| crystal | system | theory | remark | proportion of the conduction-band-edge state localised in layer 1 from the bottom [%] | proportion of the conduction-band-edge state localised in layer 2 from the bottom [%] | proportion of the conduction-band-edge state localised in layer 3 from the bottom [%] | proportion of the conduction-band-edge state localised in layer 4 from the bottom [%] |
|---|---|---|---|---|---|---|---|
| 4-layer stack of InSe in AbbA BccB CaaC BccB stacking | site letters run upward through the stack, cations lowercase and anions uppercase | HSE06 on r2SCAN+rVV10 geometries | not checked against measurements | 18 | 31 | 32 | 19 |
| AbA BaB AcA CaC stacking configuration of 4-layer MoSe₂ | site letters run upward through the stack, cations lowercase and anions uppercase | r2SCAN+rVV10 | not checked against measurements | 21 | 42 | 27 | 10 |
| few-layer WS₂ (N = 4, stacking order AbA BcB AbA BcB) | site letters run upward through the stack, cations lowercase and anions uppercase | HSE06 on r2SCAN+rVV10 geometries | not checked against measurements | 0.00 | 0.00 | 100 | 0.00 |
| 4-layer stack of H-MoTe2 in AbA BcB CbC BcB stacking | site letters run upward through the stack, cations lowercase and anions uppercase | rev-vdW-DF2 with spin-orbit coupling | not checked against measurements | 15 | 32 | 38 | 16 |